crystal & case & theory & remark & isotropic ⁶⁹Ga hyperfine coupling a [MHz] & axial ⁶⁹Ga hyperfine coupling b (A∥ = a + 2b) [MHz] \\
\hline
GaN (gallium mononitride) & complex of a B-for-Ga substitution and a Fe-for-Ga substitution, charge -1, spin 2, about C1 symmetry, nucleus: Ga with 4 N at 1.91 to 2.00 Å, 3.09 Å from the atom with the most spin & HSE06 & the isotropic part lacks core polarization & 5.01 & 0.59 \\